Calculated properties

compound & system & functional & remark & isotropic hf interaction constant a of ⁶⁹Ga [MHz] & b(⁶⁹Ga) (axial hf term, A∥ = a + 2b) [MHz] \\
\hline
α-gallium nitride & nearest-neighbor Ca_Ga–Al_Ga pair, charge 0, spin 1/2, about C1 symmetry, nucleus: Ga with 4 N at 1.93 to 1.95 Å, 3.38 Å from the atom with the most spin & PBEsol on HSE06 geometries & the isotropic part lacks core polarization & -14.8 & 0.57 \\